Calculated properties

Calculations on substitutional selenium on the oxygen site (Se_O) (2-fold site) in Rb3NaW2O8 (space group P-3m1, No. 164) (1 in 24) with HSE06 (remark: doubtful: it includes the strain energy of another functional's geometry) yield a ΔE_sub of 2.72 eV.

Calculations on Au substituting for Mg in NaMgIrH6 (space group F-43m) (1 in 4) with r²SCAN yield a unit-cell edge length a of 6.835 angstrom, an avg. dopant–NN distance (12 neighbors) of 2.548 angstrom and a volume change per atom of 1.201 %.

Calculations on a (010)-oriented surface of CrPdAs (space group Pnma, No. 62) (3.8 Å film) with mBEEF yield a magnetization M of 1.27 μB per atom.

Calculations on a neutral Au interstitial in HfAuAl (space group P63/mmc) (36-atom cell) with GGA-PBEsol yield an electronic DOS in a window of about ±0.4 eV centered on the Fermi energy of 0.572 states/eV per atom.

With HSE06, we obtain for the neutral antimony vacancy (V_Sb) in RaCdSbF (space group P4/nmm, No. 129) (32-atom cell) a computed width of the largest electronic gap close to EF of 0.501 eV and a computed E_LUMO − E_HOMO of 0.000 eV.

With PET-MAD-S 1.6 (machine-learned potential), we obtain for substitutional antimony on the silicon site (Sb_Si) (site 2 of 2) in MgHgSi2As4 (space group I-4, No. 82) (1 in 16) a ΔE_sub of 1.15 eV.

Calculations on a (110)-oriented slab of GaAlGe (about 11 Å thick (on the ordered crystal's own axes), with Cd for the outermost Al) with r²SCAN yield a work function φ of 4.18 eV.

With HSE06, we obtain for the neutral copper vacancy (V_Cu) in Ag4CuIn3 (space group P3m1, No. 156) (32-atom cell, from the pure elements) (remark: doubtful: it includes the strain energy of another functional's geometry) a formation energy E_f of 0.36 eV.

Calculations on the neutral nickel vacancy (V_Ni) in hexagonal nickel nitride (24-atom cell, N-rich) with PET-OMat-S (machine-learned potential) yield a formation energy E_f of 0.85 eV.

Calculations on S substituting for Se (next to 3 Cd and 1 Mg) in MgCd6ZnSe8 (space group P-42m) (1 in 16) with r²SCAN+D4 yield a ΔE_sub of -0.27 eV.

Calculations on ZnCdHg4Se2Te4 (space group C2) with HSE06 yield a computed VBM–CBM gap of 1.95 eV.

Calculations on substitutional cobalt on the manganese site (Co_Mn) in Zr2TiMnS6 (space group R3, No. 146) (1 in 4) with HSE06 (remark: doubtful) yield a total spin moment per cell of 10 Bohr magnetons and a largest local magnetic moment (spin contribution) of 4.316 Bohr magnetons.